First-principles data

Crystal; Symmetry; Theory; Resistivity ρ at 300 K [μΩ cm]
PaAs; #225; PBEsol + spin-orbit coupling; 14
Y₃Ni₂Ga₇; #65; r2SCAN meta-GGA; 32
A15 Nb₃Pt; -; PBEsol + spin-orbit coupling; 280
CaRhIn; #62; r2SCAN meta-GGA; 19